First-principles data

When a neutral Zn vacancy (next to 1 Ga and 2 Zn) in Hf2Zn3Ga [Pmm2] (36-atom cell) is calculated with r2SCAN, the mean radial displacement of the defect's first coordination shell (positive outward) is -0.105 Å and the largest atomic shift in the host crystal is 0.209 Å.
When HfZr5Sn2Ge [Amm2] is calculated with TM (remark: doubtful: the cell isn't fully relaxed), the near-Fermi-level density of states (DOS, window half-width ≈ 0.4 eV) is 0.563 states/eV per atom and the mixing energy relative to Hf6Sn2Ge and Zr6Sn2Ge in the P-62m structure is -13.82 meV/atom.
When the (11-20) surface of PdPbF6 [R-3m] (7.3 Å film) is calculated with HSE06, the EA is 6.35 eV.
When Fe substituting for Pt (next to 2 Ga, 8 Pt and 2 Ti) in TiPt6Ga [P4/mmm] (1 in 24) is calculated with HSE06, the substitutional energy is -0.17 eV.
We ran LDA on substitutional sulfur (site 1 of 2) in 4H-germanium (1/32 substitution) and found that its calculated energy gap between occupied and unoccupied states is 0.000 eV.
When a (0001)-oriented Mg6IrPd2 surface [P-3m1, no. 164] (thickness t = 8.5 Å) is calculated with r2SCAN+SOC, the work function φ is 3.04 eV.
We ran MS-PBEl on an aluminum-for-germanium substitution (next to 1 S) in SnGe3S2Te2 [Pm, no. 6] (1/12 substitution) (remark: doubtful: it includes the strain energy of another functional's geometry) and found that its substitutional energy is -0.35 eV.
When a zirconium-for-iron substitution (4-fold site) in cubic triiron tetraoxide (1/12 substitution) is calculated with HSE06, the near-Fermi-level density of states (DOS, window half-width ≈ 0.4 eV) is 0.077 states/eV per atom, the spin polarization near the Fermi level is -100 %, the total spin magnetic moment of the cell is 50 μ_B and the largest on-site spin moment is 4.025 μ_B.
When a neutral yttrium vacancy defect (site 2 of 2) in Y2ScInN4 [C2/m, no. 12] (32-atom simulation cell, with respect to the elemental phases) is calculated with r2SCAN+D3(BJ), the E_form is 9.37 eV.
When a (1 0 0)-oriented Pb3SeTe2 surface [Pmmn, no. 59] (thickness t = 4.5 Å) is calculated with HSE06, the calculated smallest direct gap is 1.735 eV.
We ran LDA on As substituting for Al in 2H-CuAlO2 [P63/mmc] (1 in 8) (remark: doubtful: it includes the strain energy of another functional's geometry) and found that its substitutional energy is 7.20 eV.
When WRu4Al3 [I4/mmm, no. 139] is calculated with BEEF-vdW, the near-Fermi-level density of states (DOS, window half-width ≈ 0.2 eV) is 0.322 states/eV per atom.
When TaCo6Ge6 [P6/mmm, no. 191] is calculated with HISS, the calculated VBM–CBM gap is 0.00 eV.
When the (10-10) surface of Y3FeAl3Sn2 [P-62m] (6.2 Å film) is calculated with r2SCAN, the near-Fermi-level density of states (DOS, window half-width ≈ 0.2 eV) is 0.789 states/eV per atom.
When a neutral Cd vacancy (site 4 of 5) in Cd5ZnS3Se3 [Cm] (24-atom cell, from the pure elements) is calculated with LDA (remark: doubtful: it includes the strain energy of another functional's geometry), the E_form is 3.97 eV.
When a neutral gallium self-interstitial in Ca2ZnGa4Al3 [P-4m2, no. 115] (30-atom simulation cell, with respect to the elemental phases) is calculated with r2SCAN, the E_form is 2.40 eV.
We ran MACE-MPA-0 (machine-learned potential) on Zr8NbMoGa6 [I-42m, no. 121] and found that its enthalpy of formation is -0.53 eV/atom.
When B substituting for N (next to 4 Cr, 1 Ti and 1 Zr) in CrTiZrN3 [I4mm] (1 in 15) is calculated with PBEsol, the near-Fermi-level density of states (DOS, window half-width ≈ 0.4 eV) is 0.388 states/eV per atom, the spin polarization near the Fermi level is 1.48 %, the total spin magnetic moment of the cell is 9.681 μ_B and the largest on-site spin moment is 2.114 μ_B.
We ran HSE06 on a (100) film of WRh2Co (approximately 8 Å in thickness, {0001}-oriented in the parent hexagonal frame, molybdenum in place of the outermost cobalt) and found that its magnetic moment per atom is 0.27 Bohr magnetons per atom.
When a platinum-for-ruthenium substitution in YRuIrB2 [I-4m2, no. 119] (1/5 substitution) is calculated with PBEsol, the substitutional energy is -0.41 eV.
We ran r2SCAN on a neutral S-on-Sn antisite in PbSnS2 [P-1] (32-atom cell) and found that its mean radial displacement of the defect's first coordination shell (positive outward) is 0.245 Å.
We ran r2SCAN on a selenium-for-carbon substitution in Zr3AlC2 MAX phase (1/12 substitution) and found that its near-Fermi-level density of states (DOS, window half-width ≈ 0.4 eV) is 0.290 states/eV per atom.
When a silicon-for-indium substitution (next to 3 As and 1 Sb) in In8As7Sb [P-4m2, no. 115] (1/16 substitution) is calculated with SG4, the calculated energy gap between occupied and unoccupied states is 0.000 eV.
When TaNb2Ru3GeSi2 [Amm2, no. 38] is calculated with HSE06, the near-Fermi-level density of states (DOS, window half-width ≈ 0.4 eV) is 0.432 states/eV per atom.
We ran LDA on a neutral hydrogen interstitial defect in InGa2As2Sb [Cm, no. 8] (36-atom simulation cell, with respect to the elemental phases) (remark: doubtful: it includes the strain energy of another functional's geometry) and found that its E_form is 1.24 eV.
When a neutral arsenic vacancy defect (next to 1 B) in Al2BAs3 [Imm2, no. 44] (30-atom simulation cell, with respect to the elemental phases) is calculated with HSE06 (remark: doubtful: it includes the strain energy of another functional's geometry), the E_form is 3.82 eV.
When a (0 1 0)-oriented BaHOCl surface [Pnma, no. 62] (thickness t = 7.1 Å) is calculated with HSE12, the calculated VBM–CBM gap is 5.82 eV.
We ran r2SCAN on Zn substituting for Pd (site 3 of 3) in vysotskite (PdS) [P42/m] (1 in 16) and found that its a-axis length is 6.475 Å, its unit-cell parameter c is 6.665 Å, its average of the 4 shortest interatomic distances from the doping site is 2.419 Å and its relative change in volume per atom is 0.458 %.
When a (10-10)-oriented Sc4PtCu2Ga surface [R-3m, no. 166] (thickness t = 6.6 Å) is calculated with r2SCAN, the mean nearest-neighbour distance is 2.690 Å, the slab thickness between the outermost nuclei is 5.330 Å and the closest atom–atom distance is 2.528 Å.
We ran r2SCAN+SOC on a neutral Ti-on-Au antisite (site 2 of 5) in TiAu9 [C2/m] (30-atom cell, Au-rich) (remark: doubtful: it includes the strain energy of another functional's geometry) and found that its E_form is 0.02 eV.
We ran MS-PBEl on a neutral platinum vacancy defect in BaPtSi3 [I4mm, no. 107] (25-atom simulation cell, with respect to the elemental phases) (remark: doubtful: it includes the strain energy of another functional's geometry) and found that its E_form is 3.30 eV.
We ran r2SCAN+SOC on a palladium-for-gold substitution in AuCuAl [Ama2, no. 40] (1/12 substitution) (remark: doubtful: it includes the strain energy of another functional's geometry) and found that its substitutional energy is -0.65 eV.